Computed values

The Al-Ta pair (Al_Hf–Ta_Hf) in ferroelectric orthorhombic hafnium oxide (charge -1, spin 1/2, about C1 symmetry, nucleus: Hf with 7 O at 2.03 to 2.29 Å, 3.46 Å from the atom with the most spin) was studied in DD-PBE0 on HSE06 geometries (remark: hardly checked against measurements for such a metal; the electron may be partly the host's own; the isotropic part lacks core polarization), where its isotropic component of the ¹⁷⁷Hf hyperfine tensor equals 8.91 MHz and its axial part (A∥ − A_iso)/2 of the ¹⁷⁷Hf hyperfine tensor equals 0.34 MHz.
Within HSE06 hybrid DFT, the F-Y pair (F_O–Y_Hf) in HfZrO4 (HZO) (Pc) (polar orthorhombic phase, Hf and Zr in alternate (001) planes, charge +1, spin 1/2, on the O site with 2 Hf and 1 Zr at a mean 2.11 Å, about C1 symmetry, nucleus: Hf with 7 O at 2.00 to 2.25 Å, 3.13 Å from the atom with the most spin) (remark: a lower, rearranged state exists; the isotropic part lacks core polarization) is found to have an isotropic component of the ¹⁷⁷Hf hyperfine tensor of -5.90 MHz and an axial part (A∥ − A_iso)/2 of the ¹⁷⁷Hf hyperfine tensor of 0.17 MHz.